DFT results

Calculations on the (100) surface of GaAl2V3O12 (I-4) with r2SCAN yield an ionisation energy of 8.38 eV.
Calculations on the (111) surface of Ca2CrH6 (Fm-3m) with r2SCAN yield an ionisation energy of 1.93 eV.
With r2SCAN+rVV10, we obtain for the (01-11) facet of Ra₂Ba₄Au₃Sb₃ (P-3m1) an ionisation energy of 3.12 eV.
With r2SCAN, we obtain for the (010) facet of CaSiN₂ (calcium silicon nitride) (Cmce) an ionisation energy of 2.23 eV.